DFT results

At the HSE06+D3(BJ) level, C20H12F2N4O4 (space group Cc) (remark: doubtful: it includes the strain energy of another functional's geometry) shows a heat of formation of -0.21 eV/atom.